Simulation summary

[PET-MAD (on structures that it relaxed, not DFT)] Pt5Au (P4/mmm), (001) surface: barrier to splitting gaseous H2 by a learned potential, which relaxed the structures = 0.00 eV
[PET-MAD, on structures that it relaxed and DFT didn't] antiperovskite SnFe3C, (100) surface (remark: on the Fe2C side of (100), with the saddle 0.43 eV below the gas): barrier to splitting gaseous H2 by a learned potential, which relaxed the structures = 0.00 eV
[PET-MAD (on structures that it relaxed, not DFT)] Heusler ZnNi2Ge, (110) surface: barrier to splitting gaseous H2 by a learned potential, which relaxed the structures = 0.00 eV, barrier to splitting adsorbed H2 by a learned potential, which relaxed the structures = 0.10 eV
[PET-MAD (on structures that it relaxed, not DFT)] thorium monophosphide (Fm-3m), (100) surface: barrier to splitting gaseous H2 by a learned potential, which relaxed the structures = 1.01 eV
[PET-MAD (on structures that it relaxed, not DFT)] AlNiSi (F-43m), (111) surface: barrier to splitting gaseous H2 by a learned potential, which relaxed the structures = 0.50 eV
[PET-MAD, on structures that it relaxed and DFT didn't] LaNi2AsN (Cmcm), (010) surface (remark: on the La side of (010), nearest to N): barrier to splitting gaseous H2 by a learned potential, which relaxed the structures = 0.10 eV, transition-state energy for splitting H2 by a learned potential, which relaxed the structures = 0.10 eV